At the DFT-LDA level, a (101) slab of tetragonal LaNi$_4$Si$_2$ in I4/mcm, no. 140 (7.7 Å thin film) (remark: doubtful: it includes the strain energy of another functional's geometry) shows a specific surface energy of 2.0 J/m^2.